According to r²SCAN shifted to the HSE06 gap, TlCr4VS8 (Cm) has a static refractive index n(0) of 2.96, an ε∞ of 8.74, a 589 nm refractive index of 3.24, a double refraction at long wavelengths of 0.244, a birefringence at 589 nm of 0.459 and a direct optical absorption onset E_onset at 1 μm⁻¹ of 2.03 eV.
At the r²SCAN shifted to the HSE06 gap level, BaPb2IF5 (P4/nmm) shows a static refractive index n(0) of 1.98, an ε∞ of 3.92, a 589 nm refractive index of 2.05, a double refraction at long wavelengths of 0.055, a birefringence at 589 nm of 0.072 and a V-number of 20.
At the r²SCAN shifted to the HSE06 gap level, Sr4Hf3ZrO12 (P-1) shows a static refractive index n(0) of 1.96, an ε∞ of 3.84, a 589 nm refractive index of 1.99, a double refraction at long wavelengths of 0.010, a birefringence at 589 nm of 0.010 and a V-number of 43.
According to r²SCAN+rVV10 shifted to the HSE06 gap, NaSrPS4 (P2_1/m) has a static refractive index n(0) of 2.08, an ε∞ of 4.31, a 589 nm refractive index of 2.14, a double refraction at long wavelengths of 0.040, a birefringence at 589 nm of 0.046 and a V-number of 22.